Computed values

rev-vdW-DF2 predicts that CO2 adsorbed on Mo(110) already carrying 10.7 CO adsorbates per square nanometre (1.12 nm² cell) has an intra-adsorbate O–C bond length of 1.17 Å.